{"compound": "RbMo₆Se₇", "space_group": "R3̄", "method": "r²SCAN", "reflectance (450 nm) [%]": 38, "reflectance (550 nm) [%]": 38, "reflectance (633 nm) [%]": 38, "reflectance (650 nm) [%]": 37}
{"compound": "Y₆SbAs₂Se₃", "space_group": "C2/m", "method": "r2SCAN+rVV10", "states at the Fermi level [per eV per atom]": 0.34}
{"compound": "K₂CdPdF₆", "space_group": "Fm3̄m", "method": "r²SCAN", "volume [Å³/atom]": 16.3}
{"compound": "Mn2PdTe6", "space_group": "P-31m", "method": "r2SCAN+rVV10", "states at Fermi level with spin-orbit coupling [per eV per atom]": 0.38}
{"compound": "RbLi₂(BH₄)₃", "space_group": "P6₂22", "method": "r2SCAN shifted to the HSE06 gap", "onset of direct absorption at 1 per μm [eV]": 7.96, "theoretical onset above band gap [eV]": 0.32, "onset of direct absorption at 10 per μm [eV]": 8.32, "direct absorption at 589 nm [per μm]": 0.00, "efficiency of an ideal solar cell 0.5 μm thick by direct absorption [%]": 0.0}
{"compound": "RbKSe₅", "space_group": "Cm", "method": "r2SCAN+rVV10 shifted to the HSE06 gap", "refractive index at 589 nm (nearly perpendicular to the bc plane)": 3.14, "refractive index at 589 nm (along b)": 4.28, "refractive index at 589 nm (at 3° from c)": 4.25}
{"compound": "Ca₂MnSbO₆", "space_group": "P1̄", "method": "r2SCAN+U shifted to the HSE06 gap", "refractive index at 589 nm (at 45° from a)": 1.99, "refractive index at 589 nm (at 46° from a)": 2.11, "refractive index at 589 nm (at 34° from c)": 2.11}
{"compound": "SrAu₃Sb", "space_group": "Cmcm", "method": "r2SCAN+rVV10", "reflectance (450 nm) [%]": 52, "reflectance (550 nm) [%]": 52, "reflectance (633 nm) [%]": 62, "reflectance (650 nm) [%]": 62}
{"compound": "Pt₃AuBe₂", "space_group": "P4/mmm", "method": "r²SCAN", "formation energy [eV/atom]": -0.56}
{"compound": "La3Al2Si4", "space_group": "C2/m", "method": "r²SCAN", "resistivity times mean free path along worst axis [×10⁻¹⁶ Ω m²]": 23.8}
{"compound": "LaNiZn", "space_group": "C2/m", "method": "r²SCAN", "interband ε2 (0.5 eV)": 67, "interband ε2 (0.75 eV)": 49, "interband ε2 (1 eV)": 37, "interband ε2 (1.25 eV)": 31, "interband ε2 (1.5 eV)": 26, "interband ε2 (2 eV)": 17}
{"compound": "La₃Rh₄Ga₂", "space_group": "C2/m", "method": "r²SCAN", "nearest neighbours (Rh–Ga) [Å]": 2.54, "nearest neighbours (La–Rh) [Å]": 2.81}
{"compound": "CeSc(BO₃)₂", "space_group": "R3̄", "method": "r2SCAN+U", "field gradient Vzz (Sc) [×10²¹ V/m²]": -1.42, "field gradient's asymmetry (Sc)": 0.00, "quadrupole coupling size (Sc) [MHz]": 7.58, "highest NQR line (Sc) [MHz]": 1.62, "field gradient Vzz (B) [×10²¹ V/m²]": 2.72, "field gradient's asymmetry (B)": 0.00}
{"compound": "SrCo2Al9", "space_group": "P6/mmm", "method": "r²SCAN", "electrons per atom (filled shells, Co 3d)": 8.1, "band centre from the Fermi level (filled shells, Co 3d) [eV]": -2.15, "electrons per atom (filled shells, Al 3p)": 2.3, "band centre from the Fermi level (filled shells, Al 3p) [eV]": -3.62}
{"compound": "LaAg2In3", "space_group": "C2/m", "method": "r²SCAN", "states at the Fermi level per eV per atom of its element (La 5d)": 0.81, "states at the Fermi level per eV per atom of its element (La 4f)": 0.10, "states at the Fermi level per eV per atom of its element (Ag 4d)": 0.048, "states at the Fermi level per eV per atom of its element (In 5s)": 0.049, "states at the Fermi level per eV per atom of its element (In 5p)": 0.34}
{"compound": "GdCoSi₃", "space_group": "I4mm", "method": "r²SCAN", "elastic constant (C11) [GPa]": 225, "elastic constant (C12) [GPa]": 70.7, "elastic constant (C13) [GPa]": 81.5, "elastic constant (C33) [GPa]": 251, "elastic constant (C44) [GPa]": 82.0, "elastic constant (C66) [GPa]": 75.2}
{"compound": "BaAg2SnTeS3", "space_group": "P1", "method": "r2SCAN+SOC", "valence spin splitting [meV]": 0.00, "valence spin splitting coefficient α [eV Å]": 0.09, "conduction spin splitting [meV]": 6, "conduction spin splitting coefficient α [eV Å]": 0.23}
{"compound": "Fe₂MnGa", "space_group": "I4/mmm", "method": "r²SCAN", "resistivity times mean free path along worst axis [×10⁻¹⁶ Ω m²]": 9.62, "spin polarisation of current [%]": 71}
{"compound": "Cs₂Na₂P₂S₆", "space_group": "C2/m", "method": "r2SCAN+rVV10", "distance to the next valence band [eV]": 0.22}
{"compound": "Co₃Mn₅O₁₆", "space_group": "Cm", "method": "r2SCAN+U shifted to the HSE06 gap", "refractive index at 589 nm (at 24° from c)": 2.84, "refractive index at 589 nm (along b)": 3.02, "refractive index at 589 nm (at 25° from a)": 3.02}
{"compound": "Ba₂Pt₆ZnP", "space_group": "R3̄m", "method": "r²SCAN", "electrons per atom (filled shells, Ba 5p)": 6.0, "band centre from the Fermi level (filled shells, Ba 5p) [eV]": -13.58, "electrons per atom (filled shells, Pt 5d)": 9.1, "band centre from the Fermi level (filled shells, Pt 5d) [eV]": -3.18, "electrons per atom (filled shells, Zn 3d)": 10, "band centre from the Fermi level (filled shells, Zn 3d) [eV]": -7.13}
{"compound": "Tl₂InSn₂Cl₇", "space_group": "Imm2", "method": "r2SCAN+rVV10", "electrons per atom (filled shells, Tl 6s)": 1.9, "band centre from the valence band top (filled shells, Tl 6s) [eV]": -4.09, "electrons per atom (filled shells, Tl 6p)": 0.8, "electrons per atom (filled shells, In 5s)": 2.0, "band centre from the valence band top (filled shells, In 5s) [eV]": -2.48, "electrons per atom (filled shells, In 5p)": 0.6}
{"compound": "K₂PbVCl₈", "space_group": "P2/m", "method": "r2SCAN+U+rVV10", "volume [Å³/atom]": 29.4}
{"compound": "Cs₂CdSnCl₆", "space_group": "Fm3̄m", "method": "r2SCAN+rVV10", "electrons per atom (filled shells, Cs 5p)": 6.0, "band centre from the valence band top (filled shells, Cs 5p) [eV]": -7.78, "electrons per atom (filled shells, Cd 4d)": 10, "band centre from the valence band top (filled shells, Cd 4d) [eV]": -8.18, "electrons per atom (filled shells, Sn 5s)": 1.9, "band centre from the valence band top (filled shells, Sn 5s) [eV]": -4.78}